Calculated properties

At the r2SCAN level, the (100) surface of Mn4FeCo3 [Immm] shows an E$_{surf}$ of 2.23 J/m^2. At the r2SCAN level, the Cu/Nb interface shows an interface energy of 0.506 J/m^2 and a work of separation W$_{sep}$ of 3.27 J/m^2. According to r2SCAN, Co$_2$In$_4$Sc$_5$ [No. 55] has a ΔE$_f$ of -0.49 eV/atom. At the r2SCAN+rVV10 level, Pt(111) [Fm$\bar{3}$m]/ZrN(100) [Fm$\bar{3}$m] shows a W$_{sep}$ of 3.85 J/m^2, a minimum interfacial distance of 2.68 angstrom and a work function difference (film minus the substrate) of 3.57 eV.